Q: What does PET-OMAD-S (machine-learned potential) give for HgPb₃S₄ (P4̄3m) (remark: doubtful: the cell and its end members may not have kept one structure)?
A: The mixing energy relative to HgS and PbS in the F4̄3m structure is 15.02 meV atom⁻¹.

Task: estimate the PET-OMAD-S (machine-learned potential) result for HgPbS₂ (P4̄m2) (remark: doubtful: the cell and its end members may not have kept one structure).
Answer: mixing energy relative to HgS and PbS in the F4̄3m structure 23.52 meV atom⁻¹

Task: estimate the PET-OMAD-S (machine-learned potential) result for Hg₃PbS₄ (P4̄3m) (remark: doubtful: the cell and its end members may not have kept one structure).
Answer: mixing energy relative to HgS and PbS in the F4̄3m structure 18.07 meV atom⁻¹